Ge(111), with one F on each top Ge atom, etch step Br2(g) → Br (on a further Ge) + Br (on the site's own Ge), with the surface's Ge-Ge and Ge-Ge (the named bond) parted (the first reaction of Br2 near the Ge-Ge back bond of (*Ge)2GeF2; once the site has reacted with 1 F2), 1.25 nm² cell by HSE06-D3(BJ)//r2SCAN+rVV10 (remark: r2SCAN+rVV10 missed its lab check on barriers; an adsorbed atom starts beneath the surface; another bond may react more easily) -> barrier height measured from the adsorbed state 1.20 eV, relative energy of the transition state, with the separated reactants as zero 0.91 eV, reverse activation energy 1.52 eV, highest overall barrier between any state and a later state on the energy profile 1.20 eV
(001)-oriented polar orthorhombic Hf0.5Zr0.5O2 film (space group Pca2_1) between two short-circuited RuAl(110) electrodes, 8 cation planes thick, ordered alloy, CsCl-type RuAl strained to fit the film, abrupt single-domain model, polarization counted from cubic fluorite, with 1/2 F added for each outermost cation at its top interface, polarized away from the top interface by RPBE on r2SCAN+rVV10 geometries (remark: the same calculation in HSE06 missed its lab check) -> electron Schottky barrier height with polarization pointing away from the interface 1.36 eV, Φn (P pointing toward the interface) 1.55 eV, p-type Schottky barrier with polarisation pointing away from the interface 2.80 eV, hole SBH at the interface on the head side of the polarization vector 2.61 eV